## 4H-SiC [P63mc], V_Si–O_C pair, 4H polytype, charge +1, spin 3/2, on the hexagonal site of C and the quasi-cubic site of Si, about Cs symmetry, nucleus: C with 3 Si at 1.84 to 1.85 Å, with the most spin, mean of 3 alike
DFT-HSE06 results
remark: a state with opposed spins is lower; not HSE06's ground state
principal ¹³C hyperfine value (smallest in size): 12.7 MHz
principal ¹³C hyperfine value (middle in size): 12.9 MHz
principal ¹³C hyperfine value (largest in size): 76.6 MHz
core-polarization part of the isotropic ¹³C hyperfine coupling: -24.2 MHz